Calculated properties

- OH-terminated m-ZrO2(-111) (4.5 bridging OH nm⁻²), surface O atom (bonded to 2 Zr; accepting an H bond from N; 0.4 Å below the adsorbate-free surface's top heavy atom) beside reacted Hf(NEt2)4 (turned into C16H41HfN4 (with H from the slab, on O)), surface coverage 0.56 nm⁻²: r2SCAN+rVV10 (remark: other products may be lower) length of the shortest oxygen–zirconium bond 2.00 Å, largest bond length d(O–Zr) 2.04 Å, H···A distance as acceptor A in N–H···A 1.79 Å